First-principles data

| Compound | Symmetry | Theory | Result |
|---|---|---|---|
| TbScO3 | Pnma | DFT (r2SCAN) | density 6.79 g/cm³; energy relative to competing phases 4 meV/atom |
| CsTaN2 | No. 122 | DFT (r2SCAN) | density 6.66 g/cm³; energy relative to competing phases -250 meV/atom; cohesive energy 5.68 eV per atom |
| HfNi3 | No. 166 | r2SCAN+rVV10 | density 11.83 g/cm³; energy relative to competing phases -57 meV/atom; cohesive energy 5.86 eV per atom; electronic DOS g(E_F) 0.24 per eV per atom |
| ScTi2N2 | No. 71 | DFT (r2SCAN) | density 4.54 g/cm³; energy relative to competing phases 49 meV/atom; cohesive energy 6.29 eV per atom; electronic DOS g(E_F) 0.51 per eV per atom |
| TiMoIr6 | Fm-3m | DFT (r2SCAN) | density 18.79 g/cm³; energy relative to competing phases 7 meV/atom; cohesive energy 7.19 eV per atom; electronic DOS g(E_F) 0.42 per eV per atom |
| Ag4AuZn4 | I4/mmm | DFT (r2SCAN) | density 10.42 g/cm³; energy relative to competing phases 25 meV/atom; cohesive energy 2.38 eV per atom; electronic DOS g(E_F) 0.24 per eV per atom |
| TlCuHfS3 | No. 63 | r2SCAN+rVV10 | density 7.18 g/cm³; energy relative to competing phases -74 meV/atom; cohesive energy 4.91 eV per atom |
| LiSnSbSe3 | No. 156 | r2SCAN+rVV10 | density 5.50 g/cm³; energy relative to competing phases 29 meV/atom; cohesive energy 3.27 eV per atom |